DFT results

According to transition-state theory on rev-vdW-DF2//r²SCAN+rVV10, the reaction O-H* + AlMe2(OiPr) → O-AlMe2* + iPrOH (AlMe2(OiPr) = isopropoxodimethylaluminium) at a full inhibitor layer of bis(dimethylamino)dimethylsilane (bound by SiMe2(NMe2)2 + H* → SiC4H12N* + C2H7N; 2.1 per nm²) on amorphous SiO2 surface with an OH density of 4.1 nm⁻² (A = 1.45 nm², P = 10 Pa) (remark: not checked against measurements; from a constrained structure, not a true saddle; one patch of a glass that a learned potential made; the slab has a lower form; the top may be a constrained point on the way into the layer; with estimated vibrations) has an activation energy of the reaction from the adsorbed state, from the local Arrhenius slope at 250 °C of 0.72 eV, a log k (base 10, k in s⁻¹) for the surface reaction from the adsorbed state at 250 °C of 6.1, a log10 kr (reverse reaction, kr in s⁻¹) at 250 °C of 7.3 and a base-10 logarithm of the reactive sticking coefficient, 250 °C of -3.4.